the aqueous cleavage of the Si-O bond of Si(NHSiH3)(OSiH3)(OH)-OSiH3 (a cluster model of silicon oxynitride) by acid hydrolysis with H3O⁺, 3 further explicit waters, etchant at 1 mol/L, associative path by LC-ωPBE-D3(BJ)/SMD//B3LYP-D4 (remark: this method missed its lab check; the change with temperature is unreliable) => log10 of the Eyring rate per bond in s⁻¹ (80 °C, 1 mol/L of etchant) 2.3, log10 of the Eyring rate per bond in s⁻¹ (160 °C, 1 mol/L of etchant) 2.5
an isolated pair of neutral Cl and Ga atoms, lowest electronic state found, relative to the separate atoms by scalar-relativistic Hartree-Fock (remark: not checked against measurements) => interaction energy (1.8 Å apart) -1.612 eV, interaction energy (2 Å apart) -3.191 eV
the gas-phase reaction H2O + Si(OCH3)(OSiH3)3 → CH3OH + Si(OH)(OSiH3)3, second reactant: a molecular model of a methoxy group; surface modeled: silica by PBE0-D3(BJ)//ωB97X-D3(BJ) (remark: not checked against measurements) => reaction enthalpy at 298 K 4.8 kJ/mol
single S atom adsorbed on a suspended h-BN monolayer by rev-vdW-DF2 => most stable charge with Fermi level in mid gap 0.00 e
body-centered cubic molybdenum, Zn–vacancy pair (ZnMo–VMo), in the lowest-energy configuration along its migration path by PBEsol (remark: this method missed its lab check) => relaxation volume -7.4 Å³
the reaction CH3CH2C(O)CHCHCHCH* + O* → CH3CH2C(O)CCHCHCH* + OH* on Co(0001) by harmonic transition-state theory on optB88-vdW//rev-vdW-DF2 (remark: the same calculation in rev-vdW-DF2 missed its lab check on barriers) => log10 of the forward rate constant in s⁻¹ (200 °C, per site at unit coverages) -1.1, log10 of the forward rate constant in s⁻¹ (300 °C, per site at unit coverages) 1.4, log10 of the forward rate constant in s⁻¹ (400 °C, per site at unit coverages) 3.2, log10 of the backward rate constant in s⁻¹ (300 °C, per site at unit coverages) 2.8
stack of α-In2Se3-type In2S3 (fourfold side up), α-In2Se3-type In2S3 (fourfold side down) and α-In2Se3-type In2S3 (fourfold side up) (bottom to top) in AcBbA BcCaB CbAaC stacking, stacking written from the bottom layer up, anion sites capitalized by LDA (remark: not checked against measurements) => spacing between the facing atomic planes of layers 1 and 2 (from the bottom) 2.825 Å, spacing between the facing atomic planes of layers 2 and 3 (from the bottom) 2.763 Å
3C-carborundum, Sc on the Si site (ScSi), defect charge of -1 by PBEsol (remark: from a small supercell, whose images affect the defect strongly) => distance from Sc to C (the 4 nearest C) 2.09 Å, stretching force constant between Sc and C (the 4 nearest C) 11.1 eV/Å²
elementary step *SiCl$_{2}$I$_{2}$ → *SiClI$_{2}$ + *Cl on the Si/Ti-terminated (131) facet of TiSi$_{2}$ (C54 structure, a < b < c) by rev-vdW-DF2 (remark: this method missed its lab check; it probably has a faster way to split) => energy of the transition state relative to the gas-phase reactant -2.66 eV
ZnF$_{2}$(110) surface, reaction Zn* + NH3(g) → Zn(NH3)* at a top Zn atom (originally bonded to 5 F), simulation cell with a 1.65 nm² cross-section parallel to the surface by ωB97M-V//r2SCAN+rVV10 (remark: not checked against measurements) => reaction energy of the ligand's uptake -1.55 eV
amorphous SiO$_{2}$ surface bearing 4.1 OH per square nanometer, etch step (*O)SiF3 + NH3(g) → *OH + SiF3(NH2)(g) (NH3 breaking the last Si-O back bond; once the site has reacted with 2 HF), initial d(Si-F) = 1.56, 1.57, 1.57 Å and d(Si-O) = 1.60 Å at the reacting Si, 1.60 Å bond broken, cell area 1.45 nm² by HSE06-D3(BJ)//r2SCAN+rVV10 (remark: r2SCAN+rVV10 missed its lab check on barriers; a higher saddle may lie on the way; one patch of a glass that a learned potential made; one site of one small amorphous model; the surface is metastable, as it has a lower form) => activation barrier (from the adsorbed state) 1.70 eV, transition-state energy (relative to the separated reactants) 0.78 eV, reverse barrier (from the adsorbed products) 0.80 eV
HfSiO4 (I41/amd), interstitial H next to interstitial H, charge -2, atom: Si with 2 H at 1.57 Å and 4 O at 1.73 to 1.76 Å, 1.6 Å from the defect by PBEsol ΔSCF on r2SCAN geometries (remark: such values missed their lab check; the frozen core may make Si's shifts 10 to 20% too large) => core-level Si 2p binding-energy shift (relative to the perfect crystal) -1.64 eV
bare Ru(0001), N atom (bonded to 3 C, and to Ru of the surface) of intact adsorbed NEt3, coverage 0.99 per nm² by r2SCAN ΔSCF on r2SCAN+rVV10 geometries (remark: not checked against measurements) => core-level N 1s binding-energy shift (relative to N bonded to 3 C in gaseous NEt3, after adding the adsorbate-free surface's work function) 0.77 eV, initial-state part of the N 1s shift (relative to N bonded to 3 C in gaseous NEt3, after adding the adsorbate-free surface's work function) 3.30 eV, final-state (screening) part of the N 1s shift (relative to N bonded to 3 C in gaseous NEt3, after adding the adsorbate-free surface's work function) -2.53 eV
a-Si$_{3}$N$_{4}$ with 4.3 NH$_{2}$/nm² and 4.3 NH/nm², reaction N-H* + MoCp2H2 → N-MoH(C5H5)2* + H2 (MoCp2H2 = bis(cyclopentadienyl)dihydridomolybdenum), cell footprint 1.16 nm² by optB88-vdW//r2SCAN+rVV10 (remark: not checked against measurements; its edge-sharing tetrahedra may be unusually reactive; one patch of a glass that a learned potential made; the slab has a lower form) => reaction energy (from the separated reactants to the adsorbed products) -0.24 eV, reaction energy (from the separated reactants to the separated products) -0.09 eV, reaction energy (from the separated reactants to the separated products, with the surface annealed) -0.32 eV, desorption energy of the gaseous product 0.15 eV
wurtzite AlN (P63mc), interstitial Mn, charge +1, no free-carrier scattering, 1e20 defects/cm³, averaged over directions by PBEsol (partly with r2SCAN force constants) + T-matrix and Boltzmann transport (remark: the same calculation in r2SCAN missed its lab check on dopants that give free carriers; the defect's scattering is probably a little low) => reduction of the lattice thermal conductivity at 300 K 47 %, added thermal resistivity at 300 K 2.8 m K/kW
an adlayer of CH3C on Co/Si-terminated CoSi2(110), 1.21 nm² cell by rev-vdW-DF2 (remark: the surface itself rearranges; a forced packing, past saturation) => work function (10.7 per nm²) 3.31 eV, mean Bader charge per adsorbate (10.7 per nm²) -1.47 e
surface obtained by adsorbing 12.0 HBr per nm² on bare a-InGaZnO$_{4}$, removal of one surface atom as H2O(g), simulation cell with a 1.16 nm² cross-section parallel to the surface by rev-vdW-DF2//r2SCAN+rVV10 (remark: not checked against measurements; a rebuilt layer, which a real surface needn't reach; an upper bound; one patch of a glass that a learned potential made) => removal energy (at the easiest site found, with any ligands taken from the surface) 0.70 eV
initially bare m-HfO$_{2}$($\bar{1}$11) after substitution of 6.9 O/nm² by 2 Cl per O removed, simulation cell with a 1.31 nm² cross-section parallel to the surface by r2SCAN+rVV10 (remark: a rebuilt layer, which a real surface needn't reach) => highest occupied level of the slab's upper half (relative to vacuum) -8.31 eV, lowest unoccupied level of the slab's upper half (relative to vacuum) -4.66 eV
free-standing ($\bar{1}$11) slab of monoclinic (P21/c) ZrO$_{2}$ with 5 cation layers, after adsorption of 1 H$_{2}$O per 44 Å² on each of the two surfaces by r2SCAN+rVV10 (remark: not checked against measurements) => mean cation Bader charge in cation layer 1 (counted from the surface, mean of both faces) 2.66 e, mean cation Bader charge in cation layer 2 (counted from the surface, mean of both faces) 2.68 e, mean cation Bader charge in cation layer 3 (counted from the surface, mean of both faces) 2.67 e
the reaction Ni(iPr-dad)* → Ni* + iPr-dad* on Si-terminated NiSi2(111), iPr-dad: 1,4-diisopropyl-1,4-diazabutadiene by optB88-vdW//rev-vdW-DF2 (remark: this method puts whole depositions too far uphill) => reaction energy (each species adsorbed separately) -0.37 eV
amorphous In-Ga-Zn-O (In:Ga:Zn = 2:3:1), O atom (bonded to 3 Ga; 2.45 Å from the defect) at interstitial H (charge +1; as a hydroxyl; nearest metals Ga at 2.4 Å, Ga at 2.7 Å, In at 2.7 Å, Zn at 2.8 Å and Ga at 2.9 Å) by r²SCAN (remark: such values missed their lab check; a learned potential made the glass) => quadrupole coupling C_Q of ¹⁷O 5.32 MHz, field-gradient asymmetry η 0.33
antipolar orthorhombic (Pbca) Hf0.5Zr0.5O2 with S on 3.12% of the anion sites, stress-free, one quasi-random Hf16Zr16O62S2 cell by r2SCAN+rVV10 => mean Bader charge of Hf 2.71 e, mean Bader charge of Zr 2.67 e, mean Bader charge of O -1.35 e, mean Bader charge of S -1.15 e
gaseous GaH3(PMe3)⁺, doublet, in loosely held pieces, cation of: trihydrido(trimethylphosphine)gallium by ωB97X-D3(BJ) => Hirshfeld charge on the Ga atom 0.35 e, Hirshfeld spin population on the Ga atom 0.72
the gas-phase dissociative electron attachment e⁻ + SnH2(AsH3) → SnH2⁻ + AsH3 by CCSD(T)//ωB97X-D3(BJ) (remark: not checked against measurements) => thermochemical threshold energy at 0 K -0.70 eV
gaseous CF3CN, name: trifluoroacetonitrile by ωB97M-V//ωB97X-D3(BJ) => N 2p share of the orbital emptied by vertical ionization 49 %, C 2p share of the orbital emptied by vertical ionization 39 %, F 2p share of the orbital emptied by vertical ionization 8 %, share of the orbital emptied by vertical ionization that lies outside the free atoms' occupied shells 4 %, root-mean-square radius of the orbital emptied by vertical ionization 1.2 Å
adsorbate-free Ge(001)-(2×1), reaction P2(g) → P2* (adsorption of a growth species), cell cross-section 2.56 nm² parallel to the surface by rev-vdW-DF2//r2SCAN+rVV10 (remark: not checked against measurements) => adsorption energy (negative if bound) -2.00 eV
amorphous Ga-Zn-O with Ga:Zn = 1:1, O atom (bonded to 1 Ga and 2 Zn; 3.55 Å from the defect) at interstitial H (charge -1; as a hydroxyl; nearest metals Ga at 2.3 Å, Zn at 2.5 Å, Zn at 2.8 Å, Zn at 2.9 Å and Zn at 3.0 Å) by r²SCAN (remark: not checked against measurements; a learned potential made the glass; metals trap two of the electrons, and in HSE06 such forms are almost never as stable as charge +1; includes a lasting rearrangement of the glass; without the cell's charged background, about 0.2 eV higher per unit of positive charge; with the core hole its sign may differ) => initial-state O 1s binding-energy shift (relative to its element's mean in the defect-free film) -0.47 eV, initial-state O 1s binding-energy shift (relative to the same atom without the defect) 0.07 eV
gaseous LuI3⁺, doublet, cation of: lutetium triiodide by ωB97X-D3(BJ) => Hirshfeld charge on the Lu atom 0.82 e, least positive Hirshfeld charge on one I atom -0.07 e, most positive Hirshfeld charge on one I atom 0.12 e, Hirshfeld spin population on the Lu atom 0.01, lowest Hirshfeld spin population on one I atom 0.00, highest Hirshfeld spin population on one I atom 0.49
gas-phase reaction AgCl(NH3) → AgCl + NH3 by a collision-limit estimate on ωB97M-V//PBE0-D3(BJ) (remark: not checked against measurements) => log10 of an upper bound on the high-pressure rate constant in s⁻¹ (200 °C) 4.2, log10 of an upper bound on the high-pressure rate constant in s⁻¹ (300 °C) 6.4, log10 of an upper bound on the high-pressure rate constant in s⁻¹ (400 °C) 8.0
W native oxide, modeled as a-WO$_{3}$ with 4.1 OH/nm², H2 adsorbed, cell footprint 1.46 nm² by ωB97M-V//r2SCAN+rVV10 (remark: not checked against measurements; one patch of a glass that a learned potential made) => molecular adsorption energy (negative if bound) -0.10 eV
decomposition of surface-bound H$_{2}$ to 2 surface-bound hydrogen atoms on Rh(111) already carrying 9.9 O per nm², 1.01 nm² of surface per periodic cell by RPBE//rev-vdW-DF2 (remark: the layer rearranges into a higher form than its reference, and a lower one may exist; the search may have missed a lower arrangement of the layer; getting through the layer probably has a higher barrier; it binds differently on the clean surface) => energy of the transition state less that on the clean surface, both relative to the gas 0.92 eV
gaseous c-C5HF7, name: 1,3,3,4,4,5,5-heptafluorocyclopentene by PBE0-D3(BJ)//ωB97X-D3(BJ) (remark: not checked against measurements) => anion vertical detachment energy 1.90 eV